DFT results

HfNbZr2Ti2N6 (Amm2) / DFT (PBEsol) / volume per atom 10.8 A^3/atom